Calculated properties

ordered W0.75Mo0.25S1.5Se0.5 (#187), neutral sulfur interstitial, 36-site supercell, all Δμ = 0 relative to the elemental phases / HSE06 (remark: doubtful: it includes the strain energy of another functional's geometry) / formation energy: 1.68 eV
MgRh2NiN (P4/mmm), neutral Mg vacancy, 30-atom cell, from the pure elements / HSE06 (remark: doubtful: it includes the strain energy of another functional's geometry) / formation energy: 2.82 eV
PdRhLa2Ge4 (#6), neutral vacancy on the germanium sublattice (site 2 of 4), 32-site supercell, all Δμ = 0 relative to the elemental phases / PBEsol / formation energy: 2.19 eV
WSc2Ba3O9 (#164), neutral hydrogen interstitial, 30-site supercell, all Δμ = 0 relative to the elemental phases / WC (remark: doubtful: it includes the strain energy of another functional's geometry) / formation energy: 0.99 eV